compound  space group  functional  remark  result
SnHfS$_4$  #115  PET-OMat-S (machine-learned potential)  -  elastic stiffness constant C$_{44}$ 32.08 GPa; Voigt-Reuss-Hill Poisson ratio ν$_{VRH}$ 0.234; isotropic aggregate V$_P$ 3.873 km s⁻¹; polycrystalline transverse sound velocity 2.283 km s⁻¹; Debye temperature from elastic constants 261.5 K
Pu2InGe  P4/mmm  PET-OMat-S (machine-learned potential)  not the ground state  elastic stiffness constant C$_{44}$ 54.36 GPa; highest zone-center phonon frequency of the computed cell 147.6 cm-1; Voigt-Reuss-Hill Poisson ratio ν$_{VRH}$ 0.327; isotropic aggregate V$_P$ 2.584 km s⁻¹; polycrystalline transverse sound velocity 1.312 km s⁻¹; Debye temperature from elastic constants 152.7 K
MgAu5Ag2  I4/mmm  EAM (force field)  -  elastic stiffness constant C$_{44}$ 44.32 GPa; Voigt-Reuss-Hill Poisson ratio ν$_{VRH}$ 0.398; isotropic aggregate V$_P$ 3.422 km s⁻¹; polycrystalline transverse sound velocity 1.407 km s⁻¹; Debye temperature from elastic constants 183.8 K
Ni2AgCuIn2  P3m1  MACE-MPA-0 (machine-learned potential)  -  elastic stiffness constant C$_{44}$ 22.05 GPa; Voigt-Reuss-Hill Poisson ratio ν$_{VRH}$ 0.421; isotropic aggregate V$_P$ 3.844 km s⁻¹; polycrystalline transverse sound velocity 1.422 km s⁻¹; Debye temperature from elastic constants 192.3 K
cesium hexachlorocerate(IV)  #164  PET-OMat-S (machine-learned potential)  -  elastic stiffness constant C$_{44}$ 2.74 GPa; Voigt-Reuss-Hill Poisson ratio ν$_{VRH}$ 0.292; isotropic aggregate V$_P$ 2.149 km s⁻¹; polycrystalline transverse sound velocity 1.164 km s⁻¹; Debye temperature from elastic constants 117.7 K
In$_7$As$_4$Sb$_3$  #146  r²SCAN  -  elastic stiffness constant C$_{44}$ 22.25 GPa; Voigt-Reuss-Hill Poisson ratio ν$_{VRH}$ 0.285; estimated Vickers hardness (empirical correlation) 3.809 GPa; isotropic aggregate V$_P$ 3.878 km s⁻¹; polycrystalline transverse sound velocity 2.127 km s⁻¹; Debye temperature from elastic constants 224.2 K
Au$_2$PdTa$_3$  #123  MACE-MPA-0 (machine-learned potential)  -  elastic stiffness constant C$_{44}$ 107.4 GPa; Voigt-Reuss-Hill Poisson ratio ν$_{VRH}$ 0.352; isotropic aggregate V$_P$ 4.258 km s⁻¹; polycrystalline transverse sound velocity 2.034 km s⁻¹; Debye temperature from elastic constants 264.4 K
HfCrCN  #160  PET-OMat-S (machine-learned potential)  not the ground state  elastic stiffness constant C$_{44}$ 135.3 GPa; Voigt-Reuss-Hill Poisson ratio ν$_{VRH}$ 0.239; isotropic aggregate V$_P$ 6.384 km s⁻¹; polycrystalline transverse sound velocity 3.738 km s⁻¹; Debye temperature from elastic constants 561.4 K
CeTeF  P4/nmm  SevenNet-l3i5 (machine-learned potential)  -  elastic stiffness constant C$_{44}$ 17.29 GPa; Voigt-Reuss-Hill Poisson ratio ν$_{VRH}$ 0.318; isotropic aggregate V$_P$ 3.299 km s⁻¹; polycrystalline transverse sound velocity 1.704 km s⁻¹; Debye temperature from elastic constants 200.3 K
GaSc$_3$Ca$_2$B$_4$O$_{14}$  #146  SevenNet-0 (machine-learned potential)  -  elastic stiffness constant C$_{44}$ 11.14 GPa; Voigt-Reuss-Hill Poisson ratio ν$_{VRH}$ 0.381; isotropic aggregate V$_P$ 6.657 km s⁻¹; polycrystalline transverse sound velocity 2.922 km s⁻¹; Debye temperature from elastic constants 395.2 K
GaFe$_3$C$_2$  #194  PET-OMat-S (machine-learned potential)  -  elastic stiffness constant C$_{44}$ 72.40 GPa; Voigt-Reuss-Hill Poisson ratio ν$_{VRH}$ 0.327; isotropic aggregate V$_P$ 6.088 km s⁻¹; polycrystalline transverse sound velocity 3.088 km s⁻¹; Debye temperature from elastic constants 481.3 K
Al$_2$Cu$_3$La  #191  PBEsol  -  elastic stiffness constant C$_{44}$ 58.99 GPa; Voigt-Reuss-Hill Poisson ratio ν$_{VRH}$ 0.312; isotropic aggregate V$_P$ 4.949 km s⁻¹; polycrystalline transverse sound velocity 2.589 km s⁻¹; Debye temperature from elastic constants 339.0 K
Ga$_3$InBSb$_5$  #160  PET-MAD-S 1.6 (machine-learned potential)  -  elastic stiffness constant C$_{44}$ 27.58 GPa; Voigt-Reuss-Hill Poisson ratio ν$_{VRH}$ 0.255; estimated Vickers hardness (empirical correlation) 4.607 GPa; isotropic aggregate V$_P$ 4.055 km s⁻¹; polycrystalline transverse sound velocity 2.325 km s⁻¹; Debye temperature from elastic constants 254.0 K
WAs  #129  PBEsol  doubtful: differences from other cells or methods may come from unequal k-meshes, smearings or other settings  elastic stiffness constant C$_{44}$ 77.06 GPa
Sn$_2$Sc$_6$C  #164  SevenNet-0 (machine-learned potential)  -  elastic stiffness constant C$_{44}$ 13.33 GPa; Voigt-Reuss-Hill Poisson ratio ν$_{VRH}$ 0.388; isotropic aggregate V$_P$ 4.532 km s⁻¹; polycrystalline transverse sound velocity 1.938 km s⁻¹; Debye temperature from elastic constants 238.4 K
LiAu2Al  Fm-3m  PBEsol  -  elastic stiffness constant C$_{44}$ 65.09 GPa; Voigt-Reuss-Hill Poisson ratio ν$_{VRH}$ 0.343; isotropic aggregate V$_P$ 3.738 km s⁻¹; polycrystalline transverse sound velocity 1.826 km s⁻¹; Debye temperature from elastic constants 246.9 K